CrIrGa2 [Fm-3m] by HSE06 → density of states within about 0.2 eV of the Fermi energy 0.307 states/eV per atom, spin polarization near the Fermi level 66.15 %, largest on-site spin moment 3.552 Bohr magnetons